Computed values

1. Co5RhS8 in F-43m: r²SCAN elastic constant (C11) 189 GPa, elastic constant (C12) 76.3 GPa, elastic constant (C44) 59.3 GPa
2. Ti2Ni2Ir2GaAl in P-4m2: r²SCAN elastic constant (C11) 270 GPa, elastic constant (C12) 176 GPa, elastic constant (C13) 186 GPa, elastic constant (C33) 291 GPa, elastic constant (C44) 106 GPa, elastic constant (C66) 146 GPa
3. WMnRuAl in F-43m: r²SCAN elastic constant (C11) 465 GPa, elastic constant (C12) 175 GPa, elastic constant (C44) 147 GPa
4. Ca3O2(AsO4) in Cmc21: r²SCAN elastic constant (C11) 139 GPa, elastic constant (C12) 35.3 GPa, elastic constant (C13) 56.4 GPa, elastic constant (C22) 107 GPa, elastic constant (C23) 55.6 GPa, elastic constant (C33) 145 GPa
5. Ti4InGaC2 in P-6m2: r²SCAN elastic constant (C11) 317 GPa, elastic constant (C12) 71.3 GPa, elastic constant (C13) 62.1 GPa, elastic constant (C33) 276 GPa, elastic constant (C44) 102 GPa
6. K3In2P3 in Cmcm: r²SCAN+rVV10 elastic constant (C44) 11.4 GPa, elastic constant (C55) 8.7 GPa, elastic constant (C66) 8.7 GPa
7. Ti4ZnSi7 in I-4m2: r²SCAN elastic constant (C11) 271 GPa, elastic constant (C12) 121 GPa, elastic constant (C13) 61.0 GPa, elastic constant (C33) 209 GPa, elastic constant (C44) 116 GPa, elastic constant (C66) 155 GPa
8. ScMg2In in P4/mmm: r²SCAN elastic constant (C11) 76.6 GPa, elastic constant (C12) 65.4 GPa, elastic constant (C13) 31.7 GPa, elastic constant (C33) 96.0 GPa, elastic constant (C44) 49.5 GPa, elastic constant (C66) 56.7 GPa